## Pca2_1 Hf0.5Zr0.5O2 (011) slab in vacuum (8 cation layers), polarization along the c axis, alternating Hf/Zr layers, bare surfaces
r²SCAN+rVV10 results
remark: not checked against measurements; it may have no barrier to the lower form; only metastable; the k-mesh can miss a band edge
electron affinity (from the bulk band edge, polarization's positive face): 0.80 eV
electron affinity (from the bulk band edge, polarization's negative face): 2.54 eV